Calculated properties

1. Ca2GeS4 (P21/m): DFT-r2SCAN hole effective mass (harmonic mean over directions) 0.705 m_0